## 3C-silicon carbide [F4̄3m], N at an interstitial site (Nᵢ), net spin moment: 1 μB for charge 0, 0 μB for charge -1
DD-r2SCAN results
E(-/0) - E_VBM: 2.41 eV
E_CBM - E(-/0): 0.19 eV

## corundum (aluminium oxide), Ca-Ca pair (Ca_Al–Ca_Al), charge-state-specific ground-state geometry
DD-r2SCAN results
remark: the pair may not be bound; not checked against measurements
E(2-/-) - E_VBM: 2.85 eV
pressure coefficient of ε(-1/-2) − E_V: 10 meV/GPa
d[E_C − ε(-1/-2)]/dP: 41 meV/GPa